## bismuth-I
PET-OMat-S (machine-learned potential) results
elastic constant C44: 6.71 GPa
highest zone-centre vibration of the computed cell: 93.16 cm⁻¹
experiment: C44 10.84 GPa (single crystal, 298 K)

## La2CoNiTe6 (space group R-3)
MACE-MPA-0 (machine-learned potential) results
elastic constant C44: 17.30 GPa

## RuNiSi2 (space group P4/mmm)
SevenNet-l3i5 (machine-learned potential) results
elastic constant C44: 60.71 GPa
Poisson's ratio (Hill average): 0.404
longitudinal speed of sound in a polycrystal: 6.546 km/s
transverse speed of sound in a polycrystal: 2.631 km/s
elastic Debye temperature: 386.8 K

## SnSi5 (space group P3m1)
PET-MAD-S 1.6 (machine-learned potential) results
elastic constant C44: 39.24 GPa

## Ca₂AuGaO₄ (space group No. 123)
MACE-MPA-0 (machine-learned potential) results
elastic constant C44: 9.25 GPa

## AlNbN₂ (space group No. 166)
MACE-MPA-0 (machine-learned potential) results
elastic constant C44: 149.0 GPa
Poisson's ratio (Hill average): 0.258
longitudinal speed of sound in a polycrystal: 8.616 km/s
transverse speed of sound in a polycrystal: 4.921 km/s
elastic Debye temperature: 762.3 K

## In₃Ga₂P₅ (space group No. 160)
GFN1-xTB (tight binding) results
elastic constant C44: 27.01 GPa

## Hg₃SeTe₂ (space group No. 119)
MACE-MPA-0 (machine-learned potential) results
elastic constant C44: 20.60 GPa
Poisson's ratio (Hill average): 0.333
longitudinal speed of sound in a polycrystal: 2.751 km/s
transverse speed of sound in a polycrystal: 1.375 km/s
elastic Debye temperature: 140.3 K

## Cd₄HgTe₅ (space group No. 82)
Stillinger-Weber (force field) results
elastic constant C44: 22.24 GPa

## CaMgSi (space group P4/nmm), on the lattice of BaMgSi
PET-OMAD-S (machine-learned potential) results
elastic constant C44: 23.53 GPa
Poisson's ratio (Hill average): 0.105
longitudinal speed of sound in a polycrystal: 4.999 km/s
transverse speed of sound in a polycrystal: 3.321 km/s
elastic Debye temperature: 359.0 K

## HfWN2 (space group P-3m1)
SevenNet-l3i5 (machine-learned potential) results
elastic constant C44: 76.13 GPa
Poisson's ratio (Hill average): 0.363
longitudinal speed of sound in a polycrystal: 5.628 km/s
transverse speed of sound in a polycrystal: 2.613 km/s
elastic Debye temperature: 390.6 K

## Mn2NiAgSb2 (space group R3m)
PET-OMat-S (machine-learned potential) results
elastic constant C44: 28.70 GPa
Poisson's ratio (Hill average): 0.363
longitudinal speed of sound in a polycrystal: 4.016 km/s
transverse speed of sound in a polycrystal: 1.865 km/s
elastic Debye temperature: 231.3 K

## CuZnGe₂O₆ (space group No. 146)
MACE-MPA-0 (machine-learned potential) results
elastic constant C44: 61.16 GPa
Poisson's ratio (Hill average): 0.320
longitudinal speed of sound in a polycrystal: 6.765 km/s
transverse speed of sound in a polycrystal: 3.478 km/s
elastic Debye temperature: 538.9 K

## TiRu (space group Pm-3m), on the lattice of ZrRu
PBE results
elastic constant C44: 44.82 GPa
Poisson's ratio (Hill average): 0.213
longitudinal speed of sound in a polycrystal: 4.932 km/s
transverse speed of sound in a polycrystal: 2.978 km/s
elastic Debye temperature: 377.1 K

## LiRhIn₂ (space group No. 225)
LDA results
elastic constant C44: 76.33 GPa
Poisson's ratio (Hill average): 0.330
longitudinal speed of sound in a polycrystal: 4.445 km/s
transverse speed of sound in a polycrystal: 2.240 km/s
elastic Debye temperature: 295.1 K

## Ga₄TeSe₂S (space group No. 156)
MACE-MPA-0+D3(BJ) (machine-learned potential) results
elastic constant C44: 13.13 GPa
Poisson's ratio (Hill average): 0.260